Simulation summary

Compound, Space group, System, Theory, Remark, Result
TaCo2Cu(11-20), P3m1, thickness t = 5.3 Å, PET-OMat-S (machine-learned potential), -, surface energy γ 1.6 J m⁻²
2H-SiC, P63mc, "(11-20) surface, 7.7 Å film, hydrogen-capped", DFT-PBE, -, CBM depth below vacuum 2.1 eV
In3NP2(11-20), P3m1, thickness t = 3.9 Å, hybrid DFT (HSE06), -, VBM depth below vacuum 6.0 eV
GaAl3P3As, Pmm2, "Hg substituting for Ga, 1 in 4", DFT-PBE, -, computed largest energy gap near the Fermi level 1.258 eV; computed energy gap between occupied and unoccupied states 0.000 eV
Mn2NiZn(110), P4/mmm, thickness t = 8.2 Å, DFT-PBE, doubtful: it includes the strain energy of another functional's geometry, surface energy γ 1.9 J m⁻²
In2Ga6Se5S3, P3m1, "neutral antisite In on the S sublattice (site 2 of 3), 48-atom supercell, referenced to the pure elements", PET-OMat-S+D3(BJ) (machine-learned potential), -, E_f 2.9 eV
NiCuAl3(11-20), P-3m1, thickness t = 4.1 Å, DFT (LDA), -, workfunction 4.7 eV
Cu3BrI2(100), Imm2, thickness t = 6.3 Å, hybrid DFT (HSE06), -, computed minimum direct band gap 2.383 eV
MgZnO2, -, "slab cut parallel to the (110) plane, approximately 8 Å thick, {100} in cubic notation, with tin replacing the outermost zinc", HSE06@PBE, -, CBM depth below vacuum 2.6 eV
AlBN2, P3m1, "(11-20) surface, 5.7 Å film", DFT-PBEsol, -, CBM depth below vacuum 2.8 eV
PbSe, Cmcm, "2D sheet, 4 monolayers", rev-vdW-DF2, -, cleaving energy 0.5 J m⁻²
W2GeSi3, Cm, "Ga atom occupying a Ge lattice site, 25% Ga doping", DFT (r2SCAN), -, D(E) averaged from about 0.4 eV below to about 0.4 eV above E_F 0.191 states/eV per atom
Bi2Te2S, R3m, "2D sheet, 1L", DFT (LDA), doubtful, VBM depth below vacuum 4.7 eV
Pt2AgCu4Al3, Cm, -, DFT-PBE, -, computed band gap 0.0 eV
L12 VPt3, -, -, DFT (LDA), -, computed band gap 0.0 eV
CoFe, Cmmm, "(010) surface, 4.0 Å film", DFT-PBEsol, -, workfunction 5.0 eV